Calculated properties

1. an S vacancy with added 2 F near the interface of amorphous Al2O3 on monolayer MoS2, 1.5 Å into the monolayer MoS2 from interface 1: TASK (remark: one site in one model; includes a wider rearrangement of the stack; its depth differs with its charge; the same calculation in HSE06 missed its lab check) (0/-1) charge transition level above the VBM of monolayer MoS2 1.41 eV